When PbTiO3 (P4mm) is measured, the electronic permittivity is 6.25. With HSE06, we obtain for PbTiO3 [P4122] an electronic permittivity of 6.16, a lowest optical vibration at Γ of -40 cm⁻¹ and a highest vibration at Γ, with the longitudinal shift of 732 cm⁻¹. Calculations on Hf2TiO6 [Pbcn] with r²SCAN yield an electronic permittivity of 5.09, a lowest optical vibration at Γ of 49 cm⁻¹ and a highest vibration at Γ, with the longitudinal shift of 805 cm⁻¹. With r²SCAN, we obtain for orthorhombic indium aluminum antimonide InAlSb2 [Pna2_1] an electronic permittivity of 11.52. With r²SCAN0, we obtain for monoclinic K2Hf3O8 [P2_1/m] an electronic permittivity of 2.70, a lowest optical vibration at Γ of 66 cm⁻¹ and a highest vibration at Γ, with the longitudinal shift of 977 cm⁻¹. Calculations on tetragonal Ti2LuLaO5S2 [I4mm] with r²SCAN yield an electronic permittivity of 6.26, a lowest optical vibration at Γ of 60 cm⁻¹ and a highest vibration at Γ, with the longitudinal shift of 1024 cm⁻¹. With GGA-PBEsol, we obtain for hexagonal tin tantalum molybdenum sulfide SnTa2MoS6 [P6_322] an electronic permittivity of 13.97, a lowest optical vibration at Γ of 36 cm⁻¹, a highest vibration at Γ, with the longitudinal shift of 412 cm⁻¹, a mean Born charge of Mo of -3.20 e and a largest principal refractive index of 3.90. Calculations on In2Al3As5 [I-4m2] with r²SCANh yield an electronic permittivity of 8.97, a lowest optical vibration at Γ of 52 cm⁻¹ and a highest vibration at Γ, with the longitudinal shift of 381 cm⁻¹. Calculations on tetragonal BeCN2 [I-42d] with r²SCANh yield an electronic permittivity of 3.45, a lowest optical vibration at Γ of 144 cm⁻¹ and a highest vibration at Γ, with the longitudinal shift of 2323 cm⁻¹.